First-principles data

compound & space group & case & functional & remark & result \\
\hline
TiMnInC & P63mc & - & SevenNet-0 (machine-learned potential) & - & atomic volume 13.2 Å^3/atom \\
InAl5As5Sb & Cm & - & DFT (PBEsol) & - & formation energy -0.32 eV/atom \\
ZnGaF5 & Immm & [100] axis strained uniaxially by -1.5% & HSE06 hybrid DFT & - & atomic volume 12.6 Å^3/atom \\
HfSe & P63/mmc & - & DFT (PBEsol) & doubtful & Fermi velocity averaged over the Fermi surface 4.506 10⁵ m/s \\
Hf2MoCd & P4/mmm & - & MACE-MPA-0 (machine-learned potential) & - & atomic volume 20.0 Å^3/atom \\
CuPTe3 & P42/mnm & - & r2SCAN meta-GGA & - & atomic volume 27.8 Å^3/atom \\
Fe2Mn3Pt & P-3m1 & biaxial ε_∥ = -3.6%, (0001) plane & DFT-LDA & - & net magnetization 1.75 μ_B/atom \\
Cr4Fe2AlGa & Pmmn & -2% biaxial strain in the (010) plane & r2SCAN meta-GGA & - & longest Ga–X distance (X = first-shell neighbor) 2.800 Å; ε_⊥ (normal to the (010) plane) 1.331 % \\